First-principles data

Calculations on a sheet of InGaSe2 (two layers, turned 180°, Se over a hollow) with PBE+D3(BJ) (remark: doubtful) yield an electron affinity of 4.7 eV.

With revPBE+D3(BJ), we obtain for SrSeO3 [P21/m] a reciprocal of the direction-averaged inverse hole effective mass of 1.940 m_0.

With RPBE+D3, we obtain for a 2D sheet of Bi2Te2S an ionization potential (IP) of 5.4 eV.

Calculations on a 2D sheet of Sb2Se2Te (two layers, parallel, Se over Te) with PBE+D3 (remark: doubtful) yield an electron affinity of 3.9 eV.